With DFT-r2SCAN, we obtain for CoFe₅Mn₄ (P4/nmm, #129) a theoretical density of 7.48 g/cm³, a cohesive energy per atom of 4.11 eV/atom and a DOS at the Fermi level of 0.63 per eV per atom. Calculations on RuSc₂B₆ (Cmmm, #65) with DFT-PBE yield a formation energy per atom of -0.75 eV/atom.